DFT results

## Pb3SnSe3Te [P4mm]
HSE06 hybrid DFT results
remark: doubtful: it includes the strain energy of another functional's geometry
formation energy: -0.5 eV atom⁻¹

## 2H-TaSe$_{2}$ [P6$_{3}$/mmc], Fe$_{Ta}$ center, 1 in 8
HSEsol results
total spin moment per cell: 4.638 μ_B
largest on-site spin moment: 2.800 μ_B